Compound  Space group  Case  Method  Remark  Result
monoclinic Sc2Hf3Ge4  P2_1/c, No. 14  -  r2SCAN  -  modulus of elasticity in tension 171 GPa
Ca2MgAs2  Cmc21  -  r²SCAN+rVV10  -  D_calc 3.39 g/cc; formation energy with respect to competing phases -10 meV per atom; E_coh 3.75 eV atom⁻¹
orthorhombic MgBe2Se3  Cmc2_1, No. 36  -  TASK  -  calculated smallest vertical gap minus fundamental gap at the TASK level 0.00 eV
monoclinic TlV4O8  Cm, No. 8  -  r²SCAN+U  -  rigidity modulus 58 GPa; modulus of elasticity in tension 154 GPa
Co2FeO4  Imma  (103) surface  r2SCAN  may be polar  specific surface energy 1.38 J/m^2
MgCdZn2S4  I-42m  (103) surface  r2SCAN  -  specific surface energy 0.70 J/m^2
RbHg2In4  I4/mmm  (310) surface  r²SCAN+rVV10  -  specific surface energy 0.38 J/m^2
tetragonal Na8BeAl4Si7O24Cl2  P-4, No. 81  -  r2SCAN  -  formation enthalpy -2.87 eV atom⁻¹